First-principles data

crystal, symmetry, method, modulus of rigidity [GPa], modulus of elasticity in tension [GPa], Poisson coefficient, volumetric mass density [g/cm3], incompressibility K [GPa], universal anisotropic index
Ga₂RhV₅, No. 115, r²SCAN, 102, 262, 0.28, 7.74, 199, 0.20
ZrFeAl, Imma, r²SCAN, 86.2, 208, 0.21, 5.95, 119, 0.13